Calculations on H₂ adsorbed on Rh(111) already carrying 11.9 F adatoms per square nanometre (slab cell with a surface area of 1.01 nm²) with RPBE//rev-vdW-DF2 (remark: the same calculation in rev-vdW-DF2 missed its lab check on clean surfaces) yield an adsorption energy (negative if bound) of 0.05 eV.